First-principles data

According to r²SCAN+rVV10, the (001) surface of Hf2Sb in I4/mmm (9.4 Å film) (remark: doubtful: it includes the strain energy of another functional's geometry) has a surface energy per unit area of 2.7 J/m2.

At the r²SCAN+SOC level, a neutral missing Zr atom (site 2 of 2) in trigonal HfZr₂TaN₄ in P3m1 (32-atom cell, from the pure elements) (remark: doubtful: it includes the strain energy of another functional's geometry) shows a formation energy of 3.5 eV.

According to DFT-r2SCAN, a (110)-oriented slab of Sc₂PdCu₂ (about 12 Å thick (on the ordered crystal's own axes)) has a WF of 3.8 eV.

According to DFT-PBEsol, a (100)-oriented surface of orthorhombic NbFe₄B₂ in Cmmm (5.0 Å film) has a WF of 4.8 eV.

According to DFT-PBEsol, monoclinic Zr₄C₂O in C2/m has a bulk modulus of 179 GPa.

At the GLLB-SC level, cubic Be₆CdHgS₈ in F-43m shows a hole conductivity effective mass (directional harmonic mean) of 0.545 m0.

According to DFT-PBEsol, a (11-20)-oriented surface of trigonal HfNbCN in P3m1 (7.8 Å film) has a surface energy per unit area of 3.3 J/m2.

At the DFT-r2SCAN level, a (100)-oriented surface of orthorhombic Al₂MnWO₈ in Cmmm (9.3 Å film) shows an average nearest-neighbor distance ⟨dNN⟩ of 1.856 Å, a slab thickness between the outermost nuclei of 8.740 Å and a shortest interatomic distance of 1.793 Å.